{"compound": "tetragonal AlZn2Ta", "space_group": "P4/mmm", "method": "r²SCAN", "σ_abs/V for a small spherical nanoparticle in water at λ = 400–700 nm [μm²/μm³]": 12, "σ_abs/V for a small spherical nanoparticle in water at λ = 700–1350 nm [μm²/μm³]": 8.2}
{"compound": "orthorhombic CoFeZr", "space_group": "Imma", "method": "r²SCAN", "σ_abs/V for a small spherical nanoparticle in water at λ = 400–700 nm [μm²/μm³]": 12, "σ_abs/V for a small spherical nanoparticle in water at λ = 700–1350 nm [μm²/μm³]": 3.6}
{"compound": "hexagonal Ga3PdCa2", "space_group": "P63/mmc", "method": "r²SCAN", "σ_abs/V for a small spherical nanoparticle in water at λ = 400–700 nm [μm²/μm³]": 18, "σ_abs/V for a small spherical nanoparticle in water at λ = 700–1350 nm [μm²/μm³]": 5.0}
{"compound": "orthorhombic Al2Zn3Zr3", "space_group": "Cmcm", "method": "r²SCAN", "σ_abs/V for a small spherical nanoparticle in water at λ = 400–700 nm [μm²/μm³]": 17, "σ_abs/V for a small spherical nanoparticle in water at λ = 700–1350 nm [μm²/μm³]": 5.1}
{"compound": "hexagonal Y3N2S", "space_group": "P63/mmc", "method": "r²SCAN", "σ_abs/V for a small spherical nanoparticle in water at λ = 400–700 nm [μm²/μm³]": 15, "σ_abs/V for a small spherical nanoparticle in water at λ = 700–1350 nm [μm²/μm³]": 18}
{"compound": "tetragonal Au4Ag2Sr", "space_group": "I4/mmm", "method": "r²SCAN", "σ_abs/V for a small spherical nanoparticle in water at λ = 400–700 nm [μm²/μm³]": 30, "σ_abs/V for a small spherical nanoparticle in water at λ = 700–1350 nm [μm²/μm³]": 4.6}
{"compound": "monoclinic AlAg2Ba2", "space_group": "C2/c", "method": "r²SCAN", "σ_abs/V for a small spherical nanoparticle in water at λ = 400–700 nm [μm²/μm³]": 31, "σ_abs/V for a small spherical nanoparticle in water at λ = 700–1350 nm [μm²/μm³]": 4.9}
{"compound": "rhombohedral Ga2ZnAu4", "space_group": "R-3m", "method": "r²SCAN", "σ_abs/V for a small spherical nanoparticle in water at λ = 400–700 nm [μm²/μm³]": 14, "σ_abs/V for a small spherical nanoparticle in water at λ = 700–1350 nm [μm²/μm³]": 2.4}
{"compound": "W3Rh3Pt2", "space_group": "Pmmm", "method": "r²SCAN", "σ_abs/V for a small spherical nanoparticle in water at λ = 400–700 nm [μm²/μm³]": 8.4, "σ_abs/V for a small spherical nanoparticle in water at λ = 700–1350 nm [μm²/μm³]": 2.6}
{"compound": "hexagonal GaTa4SiC2", "space_group": "P-6m2", "method": "r²SCAN", "σ_abs/V for a small spherical nanoparticle in water at λ = 400–700 nm [μm²/μm³]": 14, "σ_abs/V for a small spherical nanoparticle in water at λ = 700–1350 nm [μm²/μm³]": 4.5}
{"compound": "tetragonal Zn7AuLa2", "space_group": "P-4m2", "method": "r²SCAN", "σ_abs/V for a small spherical nanoparticle in water at λ = 400–700 nm [μm²/μm³]": 25, "σ_abs/V for a small spherical nanoparticle in water at λ = 700–1350 nm [μm²/μm³]": 4.5}
{"compound": "orthorhombic Na3PoS2", "space_group": "Ibam", "method": "r2SCAN+rVV10", "σ_abs/V for a small spherical nanoparticle in water at λ = 400–700 nm [μm²/μm³]": 14, "σ_abs/V for a small spherical nanoparticle in water at λ = 700–1350 nm [μm²/μm³]": 8.1}
{"compound": "monoclinic AlCuPt", "space_group": "C2/m", "method": "r²SCAN", "σ_abs/V for a small spherical nanoparticle in water at λ = 400–700 nm [μm²/μm³]": 22, "σ_abs/V for a small spherical nanoparticle in water at λ = 700–1350 nm [μm²/μm³]": 4.1}
{"compound": "Sr2YIn3", "space_group": "Cmmm", "method": "r²SCAN", "σ_abs/V for a small spherical nanoparticle in water at λ = 400–700 nm [μm²/μm³]": 20, "σ_abs/V for a small spherical nanoparticle in water at λ = 700–1350 nm [μm²/μm³]": 6.7}
{"compound": "TaIr2Cu", "space_group": "I4/mmm", "method": "r²SCAN", "σ_abs/V for a small spherical nanoparticle in water at λ = 400–700 nm [μm²/μm³]": 10, "σ_abs/V for a small spherical nanoparticle in water at λ = 700–1350 nm [μm²/μm³]": 4.6}
{"compound": "tetragonal SnGa3Pd4Y2", "space_group": "P-4m2", "method": "r²SCAN", "σ_abs/V for a small spherical nanoparticle in water at λ = 400–700 nm [μm²/μm³]": 24, "σ_abs/V for a small spherical nanoparticle in water at λ = 700–1350 nm [μm²/μm³]": 5.0}
{"compound": "orthorhombic Al9Rh4Sc11", "space_group": "Cmmm", "method": "r²SCAN", "σ_abs/V for a small spherical nanoparticle in water at λ = 400–700 nm [μm²/μm³]": 16, "σ_abs/V for a small spherical nanoparticle in water at λ = 700–1350 nm [μm²/μm³]": 5.4}
{"compound": "monoclinic SnGa2Mg8", "space_group": "C2/m", "method": "r²SCAN", "σ_abs/V for a small spherical nanoparticle in water at λ = 400–700 nm [μm²/μm³]": 7.6, "σ_abs/V for a small spherical nanoparticle in water at λ = 700–1350 nm [μm²/μm³]": 2.9}
{"compound": "ErVB4", "space_group": "Pbam", "method": "r²SCAN", "σ_abs/V for a small spherical nanoparticle in water at λ = 400–700 nm [μm²/μm³]": 14, "σ_abs/V for a small spherical nanoparticle in water at λ = 700–1350 nm [μm²/μm³]": 5.0}
{"compound": "Ca3Bi4", "space_group": "Cmcm", "method": "r2SCAN+rVV10", "σ_abs/V for a small spherical nanoparticle in water at λ = 400–700 nm [μm²/μm³]": 15, "σ_abs/V for a small spherical nanoparticle in water at λ = 700–1350 nm [μm²/μm³]": 5.7}
{"compound": "tetragonal Nb4TaSb4", "space_group": "I4/m", "method": "r²SCAN", "σ_abs/V for a small spherical nanoparticle in water at λ = 400–700 nm [μm²/μm³]": 13, "σ_abs/V for a small spherical nanoparticle in water at λ = 700–1350 nm [μm²/μm³]": 4.9}
{"compound": "tetragonal Cu2KSe2", "space_group": "I4/mmm", "method": "r²SCAN", "σ_abs/V for a small spherical nanoparticle in water at λ = 400–700 nm [μm²/μm³]": 6.8, "σ_abs/V for a small spherical nanoparticle in water at λ = 700–1350 nm [μm²/μm³]": 19}
{"compound": "NiAs-type PtSb", "space_group": "P63/mmc", "method": "r²SCAN", "σ_abs/V for a small spherical nanoparticle in water at λ = 400–700 nm [μm²/μm³]": 21, "σ_abs/V for a small spherical nanoparticle in water at λ = 700–1350 nm [μm²/μm³]": 3.3}
{"compound": "tetragonal Co5CrP", "space_group": "P4/mmm", "method": "r²SCAN", "σ_abs/V for a small spherical nanoparticle in water at λ = 400–700 nm [μm²/μm³]": 11, "σ_abs/V for a small spherical nanoparticle in water at λ = 700–1350 nm [μm²/μm³]": 3.3}